| Formula | Space group | Case | Theory | Remark | Local Arrhenius slope at 300 °C, as an activation energy, of the net-transport (not tracer) diffusivity of Co [eV] |
|---|---|---|---|---|---|
| CoSi2 | Fm-3m, No. 225 | Si-rich by 0.2 at.% | RPBE + transition-state theory with r²SCAN vibrations | the same calculation in r2SCAN missed its lab check on diffusion in compounds; a lower path may exist | 2.30 |